Simulation summary

[r2SCAN meta-GGA] NaCr5Se8 (C2/m): per-atom electron population of the occupied Cr(3d) states = 4.7, occupied Cr 3d band centre relative to the VBM = -2.40 eV, per-atom electron population of the occupied Se(4p) states = 4.6, occupied Se 4p band centre relative to the VBM = -3.09 eV
[r2SCAN meta-GGA] Pt3 Rh1 Si4 Y2 (P-4m2): per-atom electron population of the occupied Y(4d) states = 2.1, occupied Y 4d band center relative to the Fermi level = -2.98 eV, per-atom electron population of the occupied Rh(4d) states = 8.4, occupied Rh 4d band center relative to the Fermi level = -3.32 eV, per-atom electron population of the occupied Pt(5d) states = 8.9, occupied Pt 5d band center relative to the Fermi level = -4.86 eV
[r2SCAN meta-GGA] Co2 Pt3 V3 (Pmmm): per-atom electron population of the occupied V(3d) states = 3.9, occupied V 3d band center relative to the Fermi level = -2.06 eV, per-atom electron population of the occupied Co(3d) states = 7.8, occupied Co 3d band center relative to the Fermi level = -2.24 eV, per-atom electron population of the occupied Pt(5d) states = 8.9, occupied Pt 5d band center relative to the Fermi level = -4.41 eV
[r2SCAN meta-GGA] Cr4 Cu1 Rh1 Se8 (F-43m): per-atom electron population of the occupied Se(4p) states = 4.6, occupied Se 4p band center relative to the Fermi level = -3.46 eV